{"formula": "aluminum nitride (AlN)", "case": "O substituting for N, charge +1, atom: Al with 3 N at 1.86 to 1.87 Å and 1 O at 1.95 Å, 2.0 Å from the defect", "xc": "r2SCAN ΔSCF", "remark": "such values missed their lab check, which had only other elements", "core-level Al 2p binding-energy shift (relative to the perfect crystal) [eV]": 1.20, "initial-state part of the Al 2p shift (relative to the perfect crystal) [eV]": 1.12, "final-state (screening) part of the Al 2p shift (relative to the perfect crystal) [eV]": 0.08}
{"formula": "α-aluminum oxide", "case": "vanadium substituting for Al, charge +2, atom: Al with 6 O at 1.81 to 2.09 Å, 2.9 Å from the defect", "xc": "r2SCAN ΔSCF", "remark": "such values missed their lab check, which had only other elements", "core-level Al 2p binding-energy shift (relative to the perfect crystal) [eV]": 0.87, "initial-state part of the Al 2p shift (relative to the perfect crystal) [eV]": 0.93, "final-state (screening) part of the Al 2p shift (relative to the perfect crystal) [eV]": -0.06}
{"formula": "all-amorphous Al2O3-on-In3GaZn2O8 stack", "case": "Al atom (bonded to 4 O at 1.77 to 2.04 Å and 1 N at 2.00 Å; bonded to the added N; 0.3 Å into the amorphous In3GaZn2O8 from the interface) at an O vacancy with added NH (charge 0; 1.1 Å into the amorphous In3GaZn2O8 from the interface) in a stack", "xc": "r2SCAN ΔSCF on HSE06 geometries", "remark": "atoms' shifts narrowly missed their lab check; one small model of the interface; the frozen core made Al's shifts 12% off in test molecules", "core-level Al 2p binding-energy shift (relative to the same atom without the defect) [eV]": -0.19}
{"formula": "Al2O3 on GaN(0001)", "case": "Al atom (bonded to 5 O at 1.81 to 1.91 Å; 2.1 Å from the defect's centre; 1.8 Å into the amorphous Al2O3 from the interface at the Ga face (0001) of GaN) at an O vacancy (charge 0; 0.8 Å into the amorphous Al2O3 from the interface at the Ga face (0001) of GaN) in a stack", "xc": "HSE06 ΔSCF", "remark": "atoms' shifts narrowly missed their lab check; one small model of the interface; the glass has partly ordered; the frozen core made Al's shifts 12% off in test molecules", "core-level Al 2p binding-energy shift (relative to the mean line inside the amorphous Al2O3 without the defect) [eV]": -0.45}